Simulation summary

CH₂NH₂* → CHNH₂* + H* step on the Si-terminated RhSi(011) slab (MnP prototype, axes b < a < c); rev-vdW-DF2; d(C–H) at the transition state for the bond being cleaved 1.59 Å; magnitude of the TS imaginary frequency with the slab atoms held fixed 477 cm⁻¹; net QTAIM charge on the adsorbate in the transition state -0.40 e; ZPE(TS) − ZPE(reactant state) -0.19 eV
cation-anion co-doped m-HfO₂ (P21/c), Ta on 3.12% of cation sites, N on 1.56% of anion sites, stress-free, one quasi-random Hf31TaO63N cell; r2SCAN+rVV10; average dynamical charge of Ta, Born (transverse) 5.94 e; average dynamical charge of Hf, Born (transverse) 5.15 e; average dynamical charge of O, Born (transverse) -2.58 e; average dynamical charge of N, Born (transverse) -3.16 e
amorphous In-Zn oxide (In:Zn = 2:1), O atom (neighbours Zn at 1.93 Å (which has 4 O), Zn at 1.96 Å (5 O), In at 2.01 Å (5 O), Zn at 2.07 Å (5 O)), defect-free, quenched sample 2; LAK ΔSCF on r2SCAN geometries (remark: not checked against measurements; a learned potential made the glass); O 1s binding energy relative to the average for oxygen in the defect-free film -0.12 eV
bare α-Al2O3(0001), recoil ejection of O from the surface, kick 25° from the outward normal at a random open azimuth to the O atom, which has 3 O-Al bonds to the surface and lies 0.14 Å below the highest atom, 1.37 nm² cell at 0 K, one trajectory after a recoil of 14.09 eV; r2SCAN molecular dynamics; outward normal displacement of O at t = 4.92 fs 0.57 Å; outward normal displacement of O at t = 9.47 fs 1.06 Å; outward normal displacement of O at t = 14.58 fs 1.54 Å; outward normal displacement of O at t = 20.47 fs 2.02 Å; outward normal displacement of O at t = 28.18 fs 2.57 Å; outward normal displacement of O at t = 35.47 fs 3.03 Å
aqueous conversion of [Ge(HO2)2(OH)2(H2O)] (trigonal bipyramidal, singlet, ligand bound by 2 O, protonated at O ×2) to [Ge(HO2)2(OH)2] (tetrahedral, singlet, ligand bound by 2 O, protonated at O ×2), balanced by liquid water; ligand, in any protonation state: peroxide; LC-ωPBE-D3(BJ)/SMD//B3LYP-D4 with no outer waters (remark: not checked against measurements); ΔG°(25 °C) -14.0 kJ mol⁻¹
a vacancy on an outer site of S in free-standing monolayer TiS3; dielectric-dependent range-separated hybrid r2SCAN; equilibrium charge state at midgap 0.00 e; q of the only stable charge state 0.00 e
wurtzite GaN in P63mc, O on N's site next to a vacancy of Ga, charge 0, spin 1, about Cs symmetry, nucleus: N with 3 Ga at 1.92 to 1.93 Å, with the most spin, mean of 2 alike; r2SCAN on HSE06 geometries (remark: the ground state is unsure; in a test radical the isotropic part was over 25% off the all-electron value); isotropic ¹⁴N hfcc 29.1 MHz; ¹⁴N anisotropic hyperfine constant b (A∥ = a + 2b) 18.0 MHz
Ni₂LuB₂C in I4/mmm, r2SCAN structure; DFT-PBEsol; product of bulk resistivity and electron mean free path for current along a, with constant mean free path 9.80 ×10⁻¹⁶ Ω m²; ρλ along the c axis at constant λ 9.90 ×10⁻¹⁶ Ω m²; ρλ product (constant mean free path, from the direction-averaged conductivity) 9.83 ×10⁻¹⁶ Ω m²
wz-Al₀.₆₇Sc₀.₃₃N with a cation-site Ga concentration of 16.7%, (0001) film at +2% biaxial strain, one quasi-random Al24Sc16Ga8N48 cell; r2SCAN+rVV10; Bader charge of Al (average) 2.49 e; Bader charge of Sc (average) 1.89 e; Bader charge of Ga (average) 1.63 e; Bader charge of N (average) -2.15 e
C-type Sc₂O₃, Ti substituting for Sc, on the 8a site with 6 O neighbours at a mean 2.12 Å; DFT-r2SCAN (remark: the spin is unsure); unpaired-spin count for q = +1 0.0; unpaired-spin count for q = 0 1; unpaired-spin count for q = -1 2; Ti local moment for q = 0 (PAW sphere) 0.85 μ_B; Ti local moment for q = -1 (PAW sphere) 1.41 μ_B
monoclinic HfO₂, defect pair of a H interstitial defect and La substituting for Hf, net spin 1 μB at charge -1 and 0 μB at charge -2, in a metastable form at charge -1; DFT-HSE06 (remark: one charge is never the lowest (negative U); such energies were too low in their lab check); vertical PL energy, conduction band electron captured by the defect at q = -1 1.14 eV; vertical excitation energy from the defect level to the CBM, initial charge state -2 4.78 eV
AgPt₅Si in P4/mmm, r2SCAN structure; r2SCAN with spin–orbit coupling; Sharvin conductance per unit area through the (001) plane 0.542 ×10¹⁵ S/m²; Sharvin conductance per unit area through the (100) plane 0.691 ×10¹⁵ S/m²; Sharvin conductance per unit area through the (110) plane 0.684 ×10¹⁵ S/m²; Sharvin conductance per unit area through the (101) plane 0.687 ×10¹⁵ S/m²; Sharvin conductance per unit area through the (111) plane 0.668 ×10¹⁵ S/m²
(benzene)(1,3-cyclohexadiene)ruthenium adsorbed on bare RuAl(110), coverage 1.00 per nm², intact; r2SCAN+rVV10 (remark: this method missed its lab check; partly dissociated, with a bond stretched by over 18%; at best metastable, as a reacted form is lower in r2SCAN+rVV10); energy of adsorption, negative when adsorption is favorable -2.84 eV
complex of one oxygen vacancy and 2 hydrogen atoms near the a-Al₂O₃/a-InGa₃Zn₂O₈ interface, 5.2 Å into the amorphous Al2O3 from interface 1; DFT-r2SCAN (remark: one site in one model; a lower structure may be missing; the passivant doesn't stay bonded at the defect; not checked against measurements); energy of reaction for passivation, atoms referenced to H₂ molecules, Fermi energy at midgap of a-InGa₃Zn₂O₈ (negative = exothermic) -2.43 eV
Ca-doped tetragonal (P42/nmc) HfO₂ with Ca on 6.25% of cation sites and compensating vacancies on 3.12% of O sites, clamped to the polar phase's (111) plane at -2% biaxial strain, in its own lowest orientation, one quasi-random Hf30Ca2O62 cell; r2SCAN+rVV10 (remark: the tetragonal cell is distorted, and is tetragonal only on average); Bader charge of Ca (average) 1.60 e; Bader charge of Hf (average) 2.72 e; Bader charge of O (average) -1.37 e
B at the coherent interface of Ir(111) with Ru(0001), one solute atom per 0.77 nm², matched at 1:1 surface cells, rotated by 0°, Ru strained by 0.5% and 0.5%; DFT-r2SCAN (remark: not checked against measurements; an idealized interface, with no sites tried inside the Ru; the conductor would break within itself first); free-surface segregation energy from an interstitial site in bulk Ir (negative if bound) (solute on the Ru fracture surface) -1.08 eV